{"compound": "bare Ru(0001) surface", "system": "band of the rock of CH3 bonded to N (mixed with the antisymmetric deformation of CH3 bonded to N; the highest in wavenumber of 4 such; 5 modes per cell) at the reacting site after the step Ta(NMe2)5 → Ta(NMe2)4* + NMe2*, simulation cell of 1.0 nm²", "method": "r2SCAN+rVV10", "remark": "such values missed their lab check in r2SCAN+rVV10; the product may have lower forms", "harmonic wavenumber of the band's lowest mode [cm-1]": 1209, "harmonic wavenumber of the band's highest mode [cm-1]": 1256}
{"compound": "otherwise H-covered Si(110)", "system": "band of the bend of SiH bonded to three Si (6 modes per cell) beside the reacting site before the step SiHCl3(g) → SiHCl2* + Cl* (at two bonded surface atoms (bare Si and bare Si)), 1.3 nm² cell", "method": "r2SCAN+rVV10", "harmonic wavenumber of the band's lowest mode [cm-1]": 612, "harmonic wavenumber of the band's highest mode [cm-1]": 641}